Computed values

| formula | space group | system | functional | closest separation of the Mo atom pair [Å] |
|---|---|---|---|---|
| Ta4Cr7Mo | Cmm2 | close pair | r²SCAN | 2.566 |
| orthorhombic Ti₄MoRh₁₁ | Amm2, no. 38 | near pair | r²SCAN | 2.644 |
| triclinic Ta₁₂MoW₅ | P1̄, no. 2 | distant dopant pair | r²SCAN | 4.628 |
| Au8Cu7Mo | Fmmm | close pair | r²SCAN | 2.302 |